DFT results

Within HSE06 on r2SCAN geometries, a Zn atom (neighbours O at 1.89, 1.89 and 1.98 Å; H at 1.70 Å; nearest metal Ga at 3.12 Å; 1.7 Å from the defect) at interstitial H (charge 0; as H on metal; nearest metals Zn at 1.7 Å, Zn at 1.7 Å, Ga at 3.1 Å, Ga at 3.2 Å and Zn at 3.4 Å) in glassy InGaZnO4 (remark: a learned potential made the glass; the structure isn't a minimum in HSE06; the isotropic part lacks core polarization; this form is never the stable one in HSE06) is found to have a Fermi contact term a_iso for ⁶⁷Zn of -52.8 MHz, a ⁶⁷Zn hyperfine coupling A_xx (smallest-magnitude principal value) of -31.4 MHz, an intermediate-magnitude principal component of the zinc-67 hyperfine interaction of -60.6 MHz and a ⁶⁷Zn HFC tensor principal value of greatest magnitude of -66.3 MHz.
O3 adsorbed on α-cristobalite SiO2(101) with a mixed termination of 2.4 trimethylsiloxy and 2.4 OH nm⁻² (coverage 0.61 per nm², reacted: CH3O3 (with CH3 from the surface, on Si), 1 O-O bond opened and 1 O-O bond formed) was studied in ωB97M-V//r2SCAN+rVV10 (remark: not checked against measurements; one of several forms of this termination; other products may be lower), where its adsorption energy of the reacted state relative to the gas-phase molecule (negative if exothermic) equals -3.37 eV.